- ordered InAs0.5Sb0.5 (space group P3m1): SevenNet-0 (machine-learned potential) formation enthalpy -0.16 eV atom⁻¹